{"compound": "bare TiN(100) surface", "system": "tricarbonyl(1,3-cyclohexadiene)ruthenium adsorbed on a full inhibitor layer of aniline (bound by aniline → C6H6N* + ½ H2; 4.5 per nm²), less one molecule per cell,, 1.78 nm² cell", "method": "r²SCAN+rVV10", "remark": "not checked against measurements", "energy of molecular adsorption, with negative values meaning bound [eV]": -0.59}